Calculated properties

[MACE-MPA-0 (machine-learned potential)] Cr3SiP [P-421m, #113] (remark: without LO-TO splitting): highest Γ-point phonon frequency = 405 cm⁻¹
[PBEsol] IrRhCo2 [R-3m, #166], +2.25% shear strain between [0001] and [1-100] (remark: doubtful): magnetization M = 0.99 μB per atom
[PBE] TaW6 [I4/mmm, #139], +1.5% biaxial strain in the (001) plane: calculated band gap = 0.00 eV
[MACE-MPA-0 (machine-learned potential)] Ni3Cu3Sn2 [Amm2]: lowest optical phonon frequency at Γ (imaginary shown as negative) = 82.77 cm⁻¹
[PBEsol] LiAuRe2O8 [I-4, #82]: average electron effective mass = 0.72 m₀
[PBE] NbMo2Se4 [C2/m, #12] (remark: doubtful: it includes the strain energy of another functional's geometry): heat of formation = -0.49 eV atom⁻¹
[PBE+D3(BJ)] AlSb, on the lattice of GaSb: isotropic shear modulus μ (Hill approximation) = 29.53 GPa, modulus of elasticity (Hill average) = 75.45 GPa, stiffness matrix element C11 = 83.34 GPa, stiffness matrix element C12 = 43.12 GPa, stiffness matrix element C44 = 38.20 GPa; vs observed: unstrained AlSb (F-43m): shear modulus 33 GPa (polycrystal, 298 K), C12 43.4 GPa (single crystal, 300 K); unstrained AlSb (sphalerite, F-43m): C11 89.39 GPa (300 K, ultrasonic wave propagation), C44 41.55 GPa (300 K, ultrasonic wave propagation); unstrained AlSb (zincblende, F-43m): Young's modulus 79.4 GPa (isotropic polycrystal average)
[PET-MAD-S 1.6 (machine-learned potential)] Ti2MoCu3 [P3m1], at 15 GPa: volume per atom = 12.8 Å^3/atom